Computed values

RPBE run on CoSi (P2₁3), niobium replacing cobalt (Nb_Co) (remark: it's magnetic in only some functionals) finished: local magnetic moment of the Nb defect atom along the cell's = 0.00 μB